Computed values

* diamond cubic Si (Fd-3m), interstitial Si, charge -1, spin 1/2, about C2v symmetry, nucleus: Si with 4 Si at 2.36 Å, 5.37 Å from the atom with the most spin, mean of 4 alike: PBEsol on HSE06 geometries (remark: probably depends on the cell's size; sensitive to the k-mesh; the isotropic part lacks core polarization) ²⁹Si isotropic hyperfine coupling constant -8.50 MHz, b(²⁹Si) (A∥ = a + 2b) -0.15 MHz